DFT results

compound	space group	case	theory	remark	result
alpha-Si3N4	-	point defect Pt_Si, on the 6c site with 4 N neighbours at a mean 1.74 Å	HSE06	-	minimum Pt–N interatomic distance in charge state -4 2.04 Å; distance of the Pt atom from the lattice site, charge -4 0.78 Å
F at the Σ5 (001) twist GB in bcc Mo	-	substituting for Mo 0.2 Å from the boundary plane, one solute atom per 0.99 nm²	r²SCAN	this method missed its lab check; the solute relaxes over 1 Å off that site	E_seg relative to a substitutional site in bulk Mo (negative if bound) -2.23 eV
the reaction cyclo[C(CCH3)CHCHCHCH]* → cyclo[C(CCH3)CCHCHCH]* + H* on Al/Ni-terminated NiAl(110)	-	-	rev-vdW-DF2	not checked against measurements	reaction energy for separately adsorbed reactants and products -0.01 eV
aqueous-phase reaction between H2O2 and Sb(OH)2(OSb(OH)2) producing Sb(OH)2(OOH) and Sb(OH)3	-	undissociated molecules at 1 mol/L in pure water, no explicit solvent	r2SCAN-D4/SMD//B3LYP-D4	checked against only a few measurements	change in Gibbs energy on reaction at 25 °C -1.7 kJ mol⁻¹
regular Si-Si bond site in the near-interface region of SiO2 on (001)-oriented Si0.75Ge0.25 pseudomorphically strained to Si	-	1.6 Å into the Si0.75Ge0.25 from interface 1, total charge 0, reaction: Si-Si + HCl → Si-Cl + H-Si	r2SCAN + transition-state theory with a kT/h prefactor	one path at one site in one model; more than one step, with one saddle converged; not checked against measurements	log10 k_f (k_f in s⁻¹, ZPE-corrected) at 125 °C -3.4; log10 k_f (k_f in s⁻¹, ZPE-corrected) at 400 °C 3.5; log10 of the reverse-reaction rate per second with zero-point vibrational energy correction, 125 °C 2.6; log10 of the reverse-reaction rate per second with zero-point vibrational energy correction, 400 °C 7.0
Ru	-	(v_Ru–W_Ru) defect complex, in the lowest form on its migration path	r²SCAN	a rival form or path lies close; the same calculation in PBEsol missed its lab check	algebraically smallest eigenvalue of P_ij, the elastic dipole tensor (positive if the crystal expands) -5.6 eV; P_2, elastic dipole tensor eigenvalue with P_1 ≤ P_2 ≤ P_3 (positive for expansion) -4.0 eV; largest principal value of the elastic dipole tensor (positive for lattice expansion) -2.5 eV
subsurface interstitial S under the Al/Sc-terminated Al3Sc(111) surface	-	1.1 S atoms/nm², most stable site up to 2.15 Å deep	rev-vdW-DF2	metastable, as a structure with a displaced host atom lies over 1 eV lower	S vibrational frequency (lowest of three modes, frozen lattice) 178 1/cm; ν_mid(S) (middle of 3 modes, fixed host) 232 1/cm; highest of the three S normal-mode frequencies in a rigid host 400 1/cm
tellurium–tantalum neutral-atom pair in isolation	-	lowest electronic state found, relative to the separate atoms	scalar-relativistic LDA	not checked against measurements	interaction energy ΔE_int at 0.9 Å 453.1 eV; interaction energy ΔE_int at 1 Å 288.2 eV
amorphous In-Ga-Zn-O (In:Ga:Zn = 1:3:6)	-	O atom (neighbours Ga at 1.83 Å (which has 4 O), Zn at 1.95 Å (4 O), Zn at 1.95 Å (4 O)), defect-free, quenched sample 3, 1 eV broadening, energy scale calibrated to ZnO's measured peak	r2SCAN with half a core hole	such values missed their lab check; a learned potential made the glass	O K-edge onset energy (σ = 0.25 Mb) 532.23 eV; centre of gravity of the oxygen K-edge X-ray absorption spectrum over 528–548 eV 539.00 eV; O K-edge XAS peak position (1st of 2 peaks) 536.5 eV; O K-edge NEXAFS peak energy (2nd peak out of 2) 544.0 eV
gas-phase dissociative electron attachment e⁻ + MoMeCl3 → MoCl3⁻ + CH3	-	-	CCSD(T)//ωB97X-D3(BJ)	not checked against measurements	thermochemical threshold at 0 K -0.24 eV
t-phase HfO2 (space group P42/nmc)	-	stress-free	PBEsol	-	smallest pseudocubic lattice constant 5.045 Å; intermediate axis length of the pseudocubic unit cell 5.045 Å; longest edge of the pseudocubic cell 5.168 Å
monoclinic Ga2O3	-	point defect C_i, charge 0, at a 3-fold site of O, C1 symmetry, local vibrational mode: the highest of 2, mainly a stretch of O-C	r²SCAN	-	mode kinetic energy fraction on the defect C 0.56; squared amplitude of the normalised mass-weighted eigenvector on one O atom at a distance of 1.25 Å from the defect C 0.43
MeSH adsorbed on Si(100)-(2×1), with one Cl on each dimer atom	-	coverage 0.85 per nm², intact	r2SCAN+rVV10	not checked against measurements	E_slab+ads − E_slab − E_ads,free -0.23 eV
non-crystalline SiO2 with 4.1 surface OH groups per square nanometer	-	reaction O-[C6H15Si]* + HfCl4 → O-HfCl3* + [C6H15Si]Cl at a full inhibitor layer of butyl(dimethylamino)dimethylsilane (bound by SiMe2(nBu)(NMe2) + H* → SiC6H15* + C2H7N; 2.1 per nm²), 1.45 nm² cell	rev-vdW-DF2//r2SCAN+rVV10	not checked against measurements; one patch of a glass that a learned potential made; the slab has a lower form	transition-state energy relative to the separated reactants 1.39 eV; activation barrier relative to the adsorbed state 2.01 eV; adsorbed-product state energy with respect to the isolated reactants 0.60 eV; reaction energy including product desorption, relative to the separated reactants 0.82 eV
GaN	P6_3mc	wurtzite structure, in compression along [0001], other stresses relaxed	r²SCAN	-	transverse strain perpendicular to the loading direction and to [2-1-10] at 0.8% compressive strain 0.2 %; transverse strain perpendicular to the loading direction and to [2-1-10] at 2% compressive strain 0.4 %; transverse strain perpendicular to the loading direction and to [2-1-10] at 4% compressive strain 0.9 %; transverse strain perpendicular to the loading direction and to [2-1-10] at 6% compressive strain 1.4 %; transverse strain perpendicular to the loading direction and to [2-1-10] at 8% compressive strain 2.0 %; transverse strain perpendicular to the loading direction and to [2-1-10] at 10% compressive strain 2.6 %
regular Si-O bond near the interface of HfO2/SiO2 on Si0.75Ge0.25(001) strained to Si	-	0.5 Å into the amorphous SiO2 from interface 1, the upper (001) face of Si0.75Ge0.25 against SiO2, total charge 0, reaction: Si-O + H2O → Si-OH + H-O	HISS	one path at one site in one model; may include a change elsewhere in the stack; not checked against measurements	E_IS relative to neutral site + H2O(g) -1.59 eV; apparent activation energy relative to the separated neutral site and gas-phase H2O 1.25 eV
pristine W(110)	-	C atom (in C2H6N; bonded to 3 H and N; one of 2 alike) of the adsorbed product of the step SiMe3* → SiMe2* + Me* (earlier: SiMe3(NMe2) dissociates at its bond to NMe2), coverage 0.88 per nm²	PBEsol ΔSCF on r2SCAN+rVV10 geometries	its lab check passed, but had no case like this; the product may have lower forms	C 1s BE (vs. E_F, one-point calibration to experiment) 285.30 eV
H-terminated Si0.5Ge0.5(100)-(2×1) (one H per dimer atom)	-	reaction Ge-H* + HfCl4 → Ge-Cl* + HfHCl3, 1.22 nm² cell	rev-vdW-DF2//r2SCAN+rVV10	not checked against measurements; one random arrangement of the alloy	adsorbed-product state energy with respect to the isolated reactants 0.52 eV; reaction energy including product desorption, relative to the separated reactants 1.23 eV; product desorption energy 0.71 eV
amorphous InZnO_x (In/Zn = 5/1)	-	O atom (bonded to 3 In at 2.03 to 2.14 Å), defect-free, quenched sample 2	r2SCAN with semicore states	such values missed their lab check; a learned potential made the glass	¹⁷O quadrupolar coupling constant C_Q 5.22 MHz
TaC	Fm-3m	Pt diffusion via vacancies, on C's site, paired with a vacancy of C, rich limits set by the pure elements or spontaneous vacancies, ignoring other compounds	RPBE on r2SCAN geometries	the same calculation in r2SCAN missed its lab check; diffusion in real samples may be far faster	activation energy of diffusion with equilibrium vacancies, Ta-rich 3.00 eV; activation energy of diffusion with equilibrium vacancies, C-rich 3.42 eV
reaction [Co(H2PO4)(H2O)5]⁺ + H2PO4⁻ ⇌ [Co(H2PO4)2(H2O)4] + H2O in water	-	ligand, in any protonation state: phosphate	r2SCAN-D4/SMD//B3LYP-D4 with no outer waters	the same calculation in ωB97M-V/SMD missed its lab check; the method's mean absolute error on like measurements is 8.8 log units	log₁₀ K_bind (25 °C) 8.2
the gas-phase dissociative electron attachment e⁻ + RhCl(NH2) → Rh(NH2)⁻ + Cl	-	-	B2GP-PLYP-D3(BJ)//ωB97X-D3(BJ)	not checked against measurements; a ground state's spin is unsure	thermochemical threshold at 0 K 2.74 eV
gas-phase dissociation SnCl2(NEtMe) → SnCl2 + NEtMe	-	-	PBE0-D3(BJ)//ωB97X-D3(BJ)	not checked against measurements	dissociation energy at 0 K 1.05 eV
zinc-blende GaAs	F-43m	Sc on Ga's site, neutral	r²SCAN	-	onsite force constant Φ_ii of the scandium atom along any direction 10.2 eV/Å²
third transition state for Ti–O bond cleavage in Ti(OH)3-OTi(OH)3 (TiO2 cluster model) by NH3 in water	-	3 further explicit waters, etchant at 1 mol/L, a path on which the metal first binds the new group; at this point: Ti-O breaks	B3LYP-D4/C-PCM	-	r(Ti–O_leaving) 2.958 Å; imaginary frequency magnitude 52 1/cm
atomistic model 2 of SiO2 on the (001) surface of silicon	-	O atom (bonded to 2 Si at 1.61 to 1.64 Å with an angle of 148°; 2.6 Å from the defect's centre; 0.4 Å into the amorphous SiO2 from the interface) at interstitial H (charge +1; 0.2 Å into the Si from the interface) in a stack	r2SCAN ΔSCF on HSE06 geometries	atoms' shifts narrowly missed their lab check; one small model of the interface; includes a wider rearrangement of the stack; atoms move off their sites	O 1s core-level shift (CLS) referenced to the same atom in the defect-free cell 0.99 eV
loss of one H atom from adsorbed CH3NC to the Al/Co-terminated CoAl(110) surface, leaving CH2NC* and H*	-	-	rev-vdW-DF2	this method missed its lab check	activation energy from the adsorbed reactant 1.14 eV
amorphous MoO3 surface bearing 4.1 OH groups per square nanometer, a model of the native oxide on Mo metal	-	MoCl5 adsorbed on a full inhibitor layer of aniline (bound by aniline + OH* → C6H6N* + H2O; 2.7 per nm²), less one molecule per cell,, 1.46 nm² cell	transition-state theory on rev-vdW-DF2//r2SCAN+rVV10	not checked against measurements; one patch of a glass that a learned potential made; with estimated vibrations	Arrhenius parameter E_a of molecular desorption at 400 °C 1.51 eV; log10 of the rate coefficient for molecular desorption in s⁻¹ at 250 °C 2.7; log10 of the rate coefficient for molecular desorption in s⁻¹ at 400 °C 6.0; log10 of the rate coefficient for molecular desorption in s⁻¹ at 550 °C 8.1
gas-phase dissociation MoOCl(OMe)⁻ → MoO(OMe)⁻ + Cl	-	-	ωB97M-V//ωB97X-D3(BJ)	not checked against measurements	reaction energy for dissociation at 0 K 4.89 eV
Si–O bond cleavage in SiF3-OB(OH)3⁻ (borosilicate glass cluster model) by H3PO4 in aqueous solution	-	3 further explicit waters, etchant at 1 mol/L, associative path	ωB97M-V/SMD//B3LYP-D4	this method missed its lab check	ΔG‡ component at 25 °C from the electronic energy in vacuum 132.1 kJ mol⁻¹; solvation part of ΔG_act (continuum model, T = 25 °C) -112.2 kJ mol⁻¹; vibrational zero-point term in the activation Gibbs energy at T = 25 °C -1.1 kJ mol⁻¹; thermal enthalpy contribution to ΔG‡ at 25 °C -6.0 kJ mol⁻¹; ΔG‡ − ΔH‡ at 25 °C (entropic term, −TΔS‡) 14.2 kJ mol⁻¹
gas-phase reaction HfBr4 + H2S → HfBr3(SH) + HBr	-	-	ωB97M(2)//PBE0-D3(BJ)	not checked against measurements; the barrier from the reactants' complex may be much higher	H_TS − ΣH(separated reactants) at 298 K, one step 73.9 kJ mol⁻¹
HCN(a) → CH(a) + N(a) step on an ε-TaN(10-11) slab terminated by N	-	-	rev-vdW-DF2	not checked against measurements	reaction energy for separately adsorbed reactants and products -0.38 eV